Simulation summary

Formula; Symmetry; System; Functional; Magnetic moment on the Al atom [Bohr magnetons]
Co; Fm-3m, no. 225; solute element Al at the (111)-oriented free surface, aluminum adatom in a threefold fcc hollow of the terrace, coverage of one atom per 7.3 Å of step, on unreconstructed vicinal (332) with terraces of width 11.3 Å and close-packed B steps exposing triangular microfacets; DFT-PBEsol; 0.0